According to hybrid DFT (HSE06), a nearest-neighbor C_{i}–C_{Si} pair in 4H-SiC in P6_3mc (4H polytype, charge -1, spin 1/2, on the quasi-cubic site of Si, about Cs symmetry, nucleus: C with 1 C at 1.54 Å and 3 Si at 1.88 to 1.99 Å, 1.54 Å from the atom with the most spin) has a ¹³C Fermi contact term a of -20.6 MHz, a b(¹³C) (where A∥ = a + 2b) of 2.23 MHz, a net spin within the atom's Voronoi cell of 0.021 electrons, a Ns↑ − Ns↓ in the atom's PAW sphere of -0.003 electrons and a p-orbital spin population in the atom's PAW sphere of -0.006 electrons.

At the r2SCAN+rVV10//rev-vdW-DF2 level, the dissociation of adsorbed SiHCl3 into adsorbed SiCl3 and H on the C-covered, Si-terminated Mo3Si(110) surface (8.9 C nm⁻²) (lateral cell area: 1.35 nm²) (remark: the same calculation in rev-vdW-DF2 missed its lab check on clean surfaces' barriers; the surface itself rearranges; may include a further rebuilding of the surface; any barrier to entering the layer is left out) shows a transition-state energy referenced to the vapor-phase reactant of 0.17 eV.

According to DFT (r2SCAN), Ni_i at the Ga-terminated core of the Lomer dislocation in GaP in F-43m (Burgers vector 1/2⟨110⟩, line along ⟨110⟩, glide plane (001), core structure: 5/7 ring, one defect per 15.4 Å of line) (remark: this method missed its lab check in Si; includes the potential of a charged line, which depends on the cell; the crystal between the cell's cores is strongly sheared) has a defect–dislocation binding energy at EF = EV + 0.34 eV, positive for attraction of 0.80 eV and a defect–dislocation binding energy at EF = EV + 1.14 eV, positive for attraction of 0.70 eV.

According to ωB97X-D3(BJ), the ligand redistribution NiCl2(g) + Zn(C2H5)2(g) → Ni(C2H5)Cl(g) + Zn(C2H5)Cl(g) has a bond length r(Ni–Cl) (reactant 1, reacting bond) of 2.07 Å, a Mayer bond order of the first reactant's reacting nickel–chlorine bond of 1.15, a Hirshfeld stockholder charge of the first reactant's nickel atom of 0.41 e, an internuclear distance of the reacting Zn–C bond in the second reactant of 1.96 Å, a Zn–C Mayer bond order in the second reactant (reacting bond) of 0.97 and a charge on the zinc centre in the second reactant by Hirshfeld partitioning of 0.48 e.

According to ωB97M-V/SMD//B3LYP-D4, the oxidation of the Si-Si bond of Si(OH)-Si by H2O2 with HCl in water, at a corner of a ten-atom silicon cage capped with H as on a (111) face (cluster model) (1 mol dm⁻³ preassociated etchant, 3 further water molecules treated explicitly, oxidation in more than one elementary step) (remark: this method missed its lab check) has a ΔEel(separated reactants → reactant complex) of -40.5 kJ mol⁻¹, a ΔEel(separated reactants → TS1, Si–O formation + H transfer) of 43.0 kJ mol⁻¹, a ΔEel(separated reactants → intermediate adduct) of 35.3 kJ mol⁻¹, an electronic energy of transition state 2 with respect to the isolated reactants, Si-O formation, Si-Si cleavage, O-O cleavage and H transfer of 56.3 kJ mol⁻¹ and an electronic energy change from the isolated reactants to the product complex of -551.6 kJ mol⁻¹.

At the DD-PBE0 on HSE06 geometries level, the Se_{N} defect in beta-Si3N4 (charge -2, spin 1/2, on the N site with 3 Si at a mean 1.74 Å, about C1 symmetry, nucleus: Si with 3 N at 1.78 to 1.81 Å and 1 Se at 2.33 Å, with the most spin) (remark: this charge is never the stable one; the isotropic part lacks core polarization) shows a ²⁹Si Fermi contact term of -444 MHz and a ²⁹Si anisotropic HFCC A_aniso (A∥ = A_iso + 2A_aniso) of -33.8 MHz.

At the r2SCAN on r2SCAN+rVV10 geometries level, a free-standing (100) film of 6 cation layers cut from β (C2/m) Ga2O3 (indexed on a 12.2 × 3.0 × 5.8 Å cell, 2×1 cell, bare, doped with 1 Si for Ga and 1 N for O per 35 Å² cell, dopants in the second cation layer) (remark: not checked against measurements) shows a solution energy (taking up α-cristobalite and NH3 and giving off β-Ga2O3 and H2O) of 2.066 eV per Si and a change in vacuum-level discontinuity on dopant incorporation (surface near the dopants minus remote surface) of -0.68 eV.

At the r2SCAN+rVV10 level, a surface Cu atom (bonded to 8 Cu, and to N of the adsorbate; 0.1 Å above the adsorbate-free surface's top heavy atom) beside reacted N2O (split into N2 (on Cu) and O (on Cu)) on bare Cu(100) (coverage 0.99 per nm²) (remark: other products may be lower) shows a lower end of the Cu–Cu bond-length range of 2.53 Å, an upper end of the Cu–Cu bond-length range of 2.58 Å and a d(Cu–N_ads) of 1.96 Å.